Simulation summary

| crystal | system | functional | remark | product energy referenced to the separated reactants [eV] |
|---|---|---|---|---|
| clean Si(001)-2×1 | reaction GeH3SiH3(g) → GeH3* + SiH3* (dissociative adsorption; the two halves go to opposite ends of two neighbouring dimers) at whichever two nearby dimer atoms give the lowest path (bare Si and bare Si), 2.36 nm² cell | RPBE//r²SCAN+rVV10 | not checked against measurements; other bonds change too | -2.43 |